{"formula": "an O vacancy with added NH near the interface of amorphous HfO2 on amorphous In2O3", "case": "0.0 Å into the amorphous HfO2 from interface 1", "xc": "TASK", "remark": "one site in one model; shallow levels aren't counted; the passivant doesn't stay bonded at the defect; includes a wider rearrangement of the stack; its depth differs with its charge", "stable charge state at the VBM of amorphous In2O3 [e]": 4, "equilibrium defect charge in the n-type limit, EF = EC of amorphous In2O3 [e]": 0.00}